SrLi4Ge3 in P4/mmm, on the lattice of SrMg4Ge3; MS-PBEl; density of states N(E) averaged over approximately EF ± 0.2 eV 0.490 states/eV per atom